Sb on Ga's site in Ga8SbAs7 (space group F-43m) (site 16e at 0.62 0.62 0.62) was studied in DD-RSH-CAM (remark: further charges may be stable), where its ZPL for capture of a valence-band hole (initial charge state +1) equals 0.57 eV, its reorganisation energy λ for hole capture by a centre of charge +1 equals 0.19 eV, its mean phonon energy Eph for capture of a hole by the +1 charge state equals 22 meV, its lower bound on the HR factor for hole capture at charge +1 equals 8.7, its ΔEb (classical, nonradiative hole capture, q = +1) equals 0.18 eV and its PL band maximum ħω_max for radiative capture of a VBM hole in charge state +1 equals 0.37 eV.

Within HSE06, a disordered solid solution of Cu2.667Ag0.333PSe4 (space group Pmn21, No. 31) is found to have a computed band gap with SOC of 1.03 eV.

Within r²SCAN, the (10-10) surface of KAuF6 (space group R-3m) (ending in F over 2 F and KAu) is found to have a γ_surf of 0.1 J m-2.

Within r2SCAN+rVV10, Nb2Se9 (space group P-1, No. 2) is found to have a shortest Se–Se distance of 2.32 Å and a shortest Nb–Se distance of 2.63 Å.

Within HSE06, a magnesium antisite on the vanadium site in alpha-Mg2O7V2 (space group P21/c, No. 14) (site 4e at 0.36 0.74 0.03) (remark: further charges may be stable) is found to have a charge-state transition level (+2/+1) referenced to the VBM of 1.56 eV, a charge-state transition level (+2/+1) under the CBM of 3.23 eV, a charge-state transition level (+1/0) referenced to the VBM of 3.10 eV, a charge-state transition level (+1/0) under the CBM of 1.68 eV, a charge-state transition level (0/−1) referenced to the VBM of 3.22 eV and a charge-state transition level (0/−1) under the CBM of 1.56 eV.

Measurements on Ba2SnO4 (I4/mmm) find a density of 6.4 g/cm³ (nanostructure, experimental, nanocrystalline powder, hydrostatic in toluene). Ruddlesden-Popper Ba2SnO4 (space group I4/mmm) was studied in r²SCAN, where its hull distance equals 0.0 meV atom⁻¹, its cohesive energy of the solid equals 5.28 eV per atom, its volumetric mass density equals 6.60 g/cc and its formation enthalpy with spin-orbit coupling equals -2.609 eV per atom.

Within r2SCAN with HSE06 band edges, a scandium antisite on the gallium site in ordered Sc0.125Ga0.875N (space group Cm, No. 8) (site 2a at 0.09 0 0.67, in the growth that favours it most) is found to have a formation energy with the Fermi level at midgap of 0.95 eV.

Within r2SCAN+rVV10, ordered GeSe0.5S1.5(20-1) surface (space group Cm, No. 8) (outermost layer S, subsurface S and 2 Ge, from the bulk band edges) is found to have an E_vac − E_CBM of 4.7 eV.

An arsenic-on-antimony substitution in RbSb2 (space group C2/m, No. 12) (site 4i at 0.43 0 0.18, in the growth that favours it most) was studied in r2SCAN+rVV10 with HSE06 band edges, where its formation energy with the Fermi level at midgap equals 0.02 eV.

A sulfur-on-chlorine substitution in AuCl (space group I41/amd, No. 141) was studied in HSE06, where its charge-state transition level (0/−1) referenced to the VBM equals 1.07 eV and its charge-state transition level (0/−1) under the CBM equals 1.08 eV.

CuO14S2Te2Y2(011) surface (space group P-1, No. 2) (outermost layer half a plane of O, subsurface half a plane of S2O2, O, half a plane of O and Y, from the bulk band edges) was studied in r²SCAN, where its E_vac − E_CBM equals 7.0 eV.

An oxygen self-interstitial in FO3ScTe (space group Pnna, No. 52) (in the growth that favours it most) was studied in r2SCAN with HSE06 band edges (remark: further charges may be stable), where its formation energy at the VBM for charge state 0 equals 1.72 eV, its formation energy at the VBM for charge state -1 equals 4.08 eV and its formation energy at the VBM for charge state -2 equals 5.90 eV.

Within r2SCAN+rVV10, a neutral selenium monovacancy in AsSe3Si (space group R-3, No. 148) (Se-rich) is found to have a formation energy without structural relaxation of 2.44 eV and a change in net magnetic moment of 0.0 μ_B.

Cs2I6Sn double perovskite(110) surface (outermost layer half a plane of I, subsurface Cs2SnI2) was studied in r2SCAN+rVV10, where its γ_surf equals 0.2 J m-2.

When Ti (P63/mmc) is measured, the work function is 4.14 eV (mean of literature values, contact potential). Within r²SCAN, Ti(010) surface (space group Cmcm, No. 63) (outermost layer Ti, subsurface Ti and Ti) is found to have a work function of 3.7 eV.

Within HSE06, N on Te's site in BaTe2 (space group I4/mcm) is found to have a charge-state transition level (0/−1) referenced to the VBM of 0.31 eV and a charge-state transition level (0/−1) under the CBM of 0.81 eV.

Within HSE06, the magnesium interstitial in cubic O3Sc2 (space group Ia-3, No. 206) (remark: further charges may be stable) is found to have a ZPL for capture of a valence-band hole (initial charge state +1) of 4.82 eV, a reorganisation energy λ for hole capture by a centre of charge +1 of 1.03 eV, a mean phonon energy Eph for capture of a hole by the +1 charge state of 63 meV, a lower bound on the HR factor for hole capture at charge +1 of 16.3, a ΔEb (classical, nonradiative hole capture, q = +1) of 3.49 eV and a PL band maximum ħω_max for radiative capture of a VBM hole in charge state +1 of 3.79 eV.

Within r2SCAN+rVV10, Sb3Y4(110) surface (space group I-43d, No. 220) (outermost layer Sb, subsurface Y and, on the other side, outermost layer Y, subsurface Sb) is found to have a γ_avg of 1.15 J m-2 and a tensile surface stress averaged over both faces and all in-plane directions of 0.5 N/m.

AsErTe(102) surface (space group Pnma, No. 62) (outermost layer As, subsurface Te, Te, As and Er) was studied in r²SCAN, where its work function equals 4.5 eV.

A silicon-on-gallium substitution complexed with a gallium monovacancy in GaInO4Zn (space group P2/m, No. 10) (an ordered alloy) was studied in HSE06 (remark: the host may rearrange around Si_Ga–v_Ga(+1); Si_Ga–v_Ga can rearrange into a lower defect; the host may rearrange around v_Ga(0); v_Ga can rearrange into a lower defect), where its E_bind for EF at the VBM (positive if bound) equals 0.74 eV.

A gallium-on-zirconium substitution complexed with a nitrogen-on-oxygen substitution in m-O2Zr was studied in r²SCAN (remark: the host may rearrange around N_O(+3)), where its E_bind for Ga_Zr^-1 + N_O^+3 → (Ga_Zr-N_O)^+2 (positive if bound) equals 2.57 eV.

Within r²SCAN, apatite-type Ba2FLa3O12Si3 is found to have a formation energy of -3.5 eV per atom.

Within r²SCAN, As2CuO6(100) surface (space group C2/c, No. 15) (outermost layer half a plane of Cu, subsurface O) is found to have a bulk CBM minus lowest unoccupied surface-state energy of 0.39 eV and an azimuthally averaged tensile surface stress of -0.8 N/m.

A phosphorus monovacancy in zinc blende GaP (space group F-43m, No. 216) was studied in HSE06 (remark: further charges may be stable), where its free-to-bound emission linewidth at 300 K (hole capture in charge state 0) equals 0.36 eV.

An oxygen-on-arsenic substitution in Al2As3Ga (space group Cc, No. 9) (site 4a at 0.37 0.25 0.63) was studied in r2SCAN with HSE06 band edges (remark: further charges may be stable), where its free-to-bound emission linewidth at 300 K (hole capture in charge state -1) equals 0.46 eV.

Within r2SCAN with HSE06 band edges, a zirconium-on-yttrium substitution in O12WY6 (space group R-3, No. 148) (remark: further charges may be stable) is found to have a charge-state transition level (+1/0) referenced to the VBM of 3.37 eV and a charge-state transition level (+1/0) under the CBM of 1.16 eV.

Ti2Te (space group C2/m) was studied in r²SCAN, where its volume equals 21 A^3/atom.

Mg on Cu's site in BaYCuSe3 (space group Cmcm) was studied in r2SCAN+rVV10 with HSE06 band edges (remark: further charges may be stable), where its charge-state transition level (+1/0) referenced to the VBM equals 1.74 eV and its charge-state transition level (+1/0) under the CBM equals 0.04 eV.

An yttrium antisite on the aluminum site in Al2O9Y4 (space group P21/c, No. 14) (site 4e at 0.35 0.68 0.89) was studied in HSE06 (remark: further charges may be stable), where its charge-state transition level (+2/0) referenced to the VBM equals 0.86 eV, its charge-state transition level (+2/0) under the CBM equals 5.17 eV, its charge-state transition level (0/−2) referenced to the VBM equals 5.70 eV and its charge-state transition level (0/−2) under the CBM equals 0.34 eV.

A carbon-on-oxygen substitution complexed with a nitrogen-on-oxygen substitution in β-Ga2O3 (space group C2/m, No. 12) was studied in HSE06 (remark: C_O–N_O(+4) may not be converged; the host may rearrange around C_O–N_O(+4)), where its charge-state transition level (+4/+3) referenced to the VBM equals 0.45 eV and its charge-state transition level (+4/+3) under the CBM equals 3.74 eV.

Within r2SCAN with HSE06 band edges, a zinc antisite on the vanadium site in alpha-O7V2Zn2 (in the growth that favours it most) (remark: further charges may be stable) is found to have a formation energy at the VBM for charge state +3 of 1.38 eV, a formation energy at the VBM for charge state +2 of 1.32 eV, a formation energy at the VBM for charge state +1 of 2.88 eV, a formation energy at the VBM for charge state 0 of 4.63 eV, a formation energy at the VBM for charge state -1 of 6.80 eV and a formation energy at the VBM for charge state -2 of 8.96 eV.

Within r2SCAN+rVV10, MoO2Br2 (space group Cc) is found to have an energy cost of exfoliation per unit area (ΔE_exf) of 14.2 meV/Å², an exfoliation energy per atom of 42 meV atom⁻¹, a single-layer ionization energy (IE) of 7.26 eV and an electron affinity EEA of the free-standing monolayer of 5.67 eV.